r²SCAN predicts that GaN:Sn (P6_3mc, N_Sn = 6.1×10²⁰ cm⁻³, substitutional on 1.39% of the N sublattice) (periodically repeated neutral dopants, lattice constants fixed at the undoped r2SCAN values, no SOC) (remark: not checked against measurements) has a calculated mean energy of the minority-spin Sn p level in the gap (above the valence band edge) of 1.51 eV, a calculated bottom of the minority-spin Sn p level in the gap (above the valence band edge) of 1.26 eV, a calculated top of the minority-spin Sn p level in the gap (above the valence band edge) of 1.69 eV, a filling of the minority-spin Sn p level in the gap of 67 % and a share on Sn of the minority-spin Sn p level in the gap of 34 %.